ωB97M-V//ωB97X-D3(BJ) predicts that the gas-phase dissociative electron attachment e⁻ + BrF5 → BrF4⁻ + F (remark: not checked against measurements) has a thermochemical threshold energy at 0 K of -2.90 eV.
r2SCAN+rVV10 gives HNEt2 adsorbed on amorphous HfO2 with 6.7 OH per nm² (adsorbed as the whole molecule, 0.84 per square nanometre) (remark: not checked against measurements; one small patch, and a learned potential made the glass) an adsorption energy (negative if bound) of -1.42 eV.
r2SCAN+rVV10 predicts that zb-AlN:Be,Hf with Be on 16.7% and Hf on 16.7% of cation sites (σ = 0, single SQS configuration, Al32Be8Hf8N48) (remark: not checked against measurements; sensitive to the k-mesh or electronic state) has an energy relative to the wurtzite phase of 59.7 meV per formula unit.
PBEsol ΔSCF on r2SCAN+rVV10 geometries predicts that a Si atom (in C6H18N3Si; bonded to 3 N, and to Ir of the surface) of reacted SiH(NMe2)3 (split into C6H18N3Si (on Ir) and H (on Ir)) on clean (111) surface of iridium (adsorbed at an areal density of 0.98/nm²) (remark: its lab check passed, but had no case like this; other products may be lower) has a core-level Si 2p3/2 binding energy (from the Fermi level, calibrated to one measured line) of 100.89 eV.
r2SCAN gives Ta (Im-3m) (in biaxial tension in (111), equal strains in the plane, free along its normal) a distance between the Ta-Ta neighbours that the load stretches most (at 0% biaxial strain) of 2.860 Å, a distance between the Ta-Ta neighbours that the load stretches most (at 0.8% biaxial strain) of 2.878 Å, a distance between the Ta-Ta neighbours that the load stretches most (at 2% biaxial strain) of 2.905 Å, a distance between the Ta-Ta neighbours that the load stretches most (at 4% biaxial strain) of 2.949 Å and a distance between the Ta-Ta neighbours that the load stretches most (at 6% biaxial strain) of 2.995 Å.
PBEsol predicts that Ca_{i} diffusion in bixbyite In2O3 (#206) (path: the lowest for long-range travel, charge +2) (remark: not checked against measurements) has a lowest principal value of the saddle's elastic dipole less the ground state's orientation average (positive if it expands the crystal) of -3.0 eV, a middle principal value of the saddle's elastic dipole less the ground state's orientation average (positive if it expands the crystal) of 6.5 eV and a highest principal value of the saddle's elastic dipole less the ground state's orientation average (positive if it expands the crystal) of 14.2 eV.
rev-vdW-DF2 gives Ru(EtCp)2 adsorbed on bare Rh(111) (coverage 1.01 per nm², intact) (remark: the same calculation in r2SCAN+rVV10 missed its lab check; partly dissociated, with a bond stretched by over 18%) an adsorption energy (negative if bound) of -1.75 eV.
RPBE gives Nb at the Mo(110)/Ru(0001) coincidence interface (areal solute density 1/1.05 nm⁻², commensurate 15:16 surface cells, θ = 24.7°, ε(Ru) = 3%, 0.9%) (remark: the same calculation in r2SCAN missed its lab check; an idealized interface, with no sites tried inside the Ru) a Rice-Wang change in the work of separation per solute atom (negative if embrittling) (solute on the Ru fracture surface) of 0.60 eV.